First-principles data

compound; symmetry; method; result
monoclinic Cu₃Ag; C2/m; r2SCAN; resistivity times mean free path along worst axis 8.59 ×10⁻¹⁶ Ω m²
Co2CrTi3(PO4)6; R3; r2SCAN+U; elastic constant (C15) 1.0 GPa